DFT results

Task: estimate the r²SCAN+rVV10//rev-vdW-DF2 result for the reaction Al(CH3)* → Al* + CH3* on Al-terminated Al3Ta(110) precovered with 17.2 Al per nm² (surface cell area 1.4 nm²) (remark: this method puts whole depositions too far uphill; the surface itself rearranges).
Answer: ΔE of reaction with adsorbates at infinite separation 0.90 eV

Q: What does rev-vdW-DF2 give for the reaction H2O2* → 2 OH* on Ir(111) precovered with 2.5 Me-amd per nm² (1.61 nm² cell, Me-amd: N,N'-dimethylacetamidinate) (remark: not checked against measurements)?
A: The ΔE of reaction with adsorbates at infinite separation is -2.23 eV.

Q: What does rev-vdW-DF2 give for the reaction Al(CH3CH(CH2)CH3)2(N(CH3)2)* → Al(CH3CH(CH2)CH3)2* + N(CH3)2* on Al-terminated D023-ZrAl3(110) (remark: this method puts whole depositions too far uphill)?
A: The ΔE of reaction with adsorbates at infinite separation is -0.37 eV.

Task: estimate the HSE06-D3(BJ)//r²SCAN+rVV10 result for the etch step (*N)2SnF2 + HF(g) + H2O(g) → (*N)SnF3···*NH + H2O(g) (HF adding across the Sn-N back bond, with H2O as the proton's relay; once the site has reacted with 1 HF; Sn in place of the reacting Si atom; the site also has a dative bond to *NH2) on (0001)-oriented β-Si3N4 covered by NH2 and NH species at respective areal densities of 6.0 and 6.0 per nm² (1.50 nm² surface cell) (remark: not checked against measurements).
Answer: net energy change from isolated reactants to isolated products -0.71 eV, reaction energy ΔEr (free reactants to adsorbed products, desorption excluded) -1.33 eV and desorption energy of the gas-phase product 0.61 eV

Task: estimate the rev-vdW-DF2//r²SCAN+rVV10 result for the etch step (*Ge)GeBr3 + HCl(g) → *GeH + GeBr3Cl(g) (HCl breaking the last Ge-Ge back bond; once the site has reacted with 2 Br2) on Ge(100)-2×1 with the dangling bond of every dimer atom saturated by one Br (1.28 nm² surface cell) (remark: not checked against measurements; includes the strain of a crowded layer; may include the relief of strain in an etched pit; other bonds change too).
Answer: net energy change from isolated reactants to isolated products -1.69 eV, reaction energy ΔEr (free reactants to adsorbed products, desorption excluded) -1.99 eV and desorption energy of the gas-phase product 0.30 eV

Q: What does rev-vdW-DF2 on r²SCAN+rVV10 geometries give for the reaction Si-C + CH3OH → Si-OCH3 + H-C of one molecule with one Si-C bond in amorphous SiOCN (hydrogen content 11 at.%, cell composition Si40O40N18C10H14) (one 1.98 Å Si–C bond selected for low transition-state and low product energies, attacked Si with 2 O, 1 N and 1 C neighbours, leaving C with 2 H and 2 Si neighbours at 97°, 109° and 140° to the bond) (remark: the same calculation in r2SCAN+rVV10 missed its lab check on reaction energies; the glass is a bond-switching model)?
A: The energy of reaction from the separated gas molecule and glass, negative when energetically favored is -2.64 eV.

Q: What does r²SCAN+rVV10//rev-vdW-DF2 give for the reaction Al(CH3)* → Al* + CH3* on Rh(100) (remark: this method puts whole depositions too far uphill)?
A: The ΔE of reaction with adsorbates at infinite separation is 0.19 eV.

Q: What does RPBE//rev-vdW-DF2 give for the elementary step CH3F* → CH3* + F* at the Al/Ru-terminated (110) surface of RuAl (remark: not checked against measurements)?
A: The ΔE of reaction with adsorbates at infinite separation is -1.03 eV.

Task: estimate the PBE0-D3(BJ) on r²SCAN+rVV10 geometries result for the reaction Zr-O + CH3OH → Zr-OCH3 + H-O of one molecule with one Zr-O bond in amorphous ZrO2 network (one representative scissile bond (2.38 Å), attacked Zr centre bound to 6 O, leaving-group O bound to 4 Zr at 86°, 92° and 92° to the scissile bond) (remark: the same calculation in r2SCAN+rVV10 missed its lab check on reaction energies; a learned potential made the glass; other bonds change too; the search is unsure in glasses with a metal; the molecule splits at another bond first).
Answer: energy of reaction from the separated gas molecule and glass, negative when energetically favored 1.91 eV

Task: estimate the optB88-vdW//rev-vdW-DF2 result for the reaction Ti(cyclo[CCHCHCHCH])* → Ti* + cyclo[CCHCHCHCH]* on Al-terminated γ-TiAl(110) precovered with 15.3 Al per nm² (surface cell area 1.37 nm²) (remark: this method puts whole depositions too far uphill; the surface itself rearranges; the layer rearranges into a higher form than its reference, and a lower one may exist).
Answer: ΔE of reaction with adsorbates at infinite separation 2.27 eV

Task: estimate the rev-vdW-DF2//r²SCAN+rVV10 result for the etch step *TaOCl2 + *Cl → TaOCl3(g) (the Ta is an adatom, and takes Cl from the terrace) on Ta(110) with 0.8 Cl/nm² on the terrace (1.23 nm² surface cell) (remark: not checked against measurements).
Answer: reaction energy with the separated products as the final state 4.57 eV, energy of reaction to the adsorbed products, desorption energy not included 0.53 eV, product desorption energy 4.04 eV, energy change to the adsorbed product in its lowest-energy binding mode found 0.33 eV and desorption energy of the gaseous product relative to its most stable adsorbed state found 4.24 eV

Q: What does RPBE//rev-vdW-DF2 give for the reaction HfH(NH2)CpCl* → HfH(NH2)Cl* + (Cp)* on Hf/N-terminated HfN(100) (remark: this method puts whole depositions too far uphill)?
A: The ΔE of reaction with adsorbates at infinite separation is 0.94 eV.

Q: What does r²SCAN+rVV10//rev-vdW-DF2 give for the reaction SiCl4* → SiCl3* + Cl* on Ni-terminated δ-Ni2Si(100) (axes b < a < c) precovered with 15.3 Si per nm² (1.05 nm² cell) (remark: not checked against measurements)?
A: The ΔE of reaction with adsorbates at infinite separation is -0.77 eV.

Q: What does PBE0-D3(BJ) on r²SCAN+rVV10 geometries give for the reaction Si-O + H2 → Si-H + H-O of one molecule with one Si-O bond in densified vitreous SiO2 (one scissile bond of 1.65 Å selected for a low-lying transition state, with 4 O around the target Si and 2 Si around the leaving O, whose other bond is at 123° to it) (remark: the same calculation in r2SCAN+rVV10 missed its lab check on reaction energies; the glass is a bond-switching model)?
A: The energy of reaction from the separated gas molecule and glass, negative when energetically favored is 0.13 eV.

Task: estimate the r²SCAN+rVV10 result for the etch step (*C)2(*CH)CH + H2O2(g) → (*C)2CH(OH) + *CH(OH) (H2O2 breaking the C-C dimer bond) on diamond(100)-(2×1):H, one H on each dimer atom (1.01 nm² surface cell) (remark: not checked against measurements).
Answer: reaction energy relative to the separated reactants -0.19 eV and E_rxn at the lowest-energy site found, separated reactants → product -0.56 eV

Task: estimate the r²SCAN+rVV10 result for the reaction B-O + H2 → B-H + H-O of one molecule with one B-O bond in boron-doped amorphous silica (4 B per 15 Si, Si30B8O72 supercell) (lowest obtained in a survey of bonds of the same type) (remark: this method missed its lab check on reaction energies; the glass is a bond-switching model).
Answer: energy of reaction from the separated gas molecule and glass, negative when energetically favored 0.36 eV